First-principles data

formula	case	functional	remark	electric quadrupole interaction constant C_Q(⁶⁷Zn) [MHz]
a-InGaZnO4 at a low density of 4.75 g/cm³	Zn atom (bonded to 4 O at 1.89 to 2.05 Å) (the lower in coupling of 2 such), pristine, quenched model 5	LAK on r2SCAN geometries	such values missed their lab check; a learned potential made the glass	-23.5